Pb3ZnS2Se2 (R3m, No. 160) was studied in r²SCAN, where its electron effective mass equals 0.27 electron masses.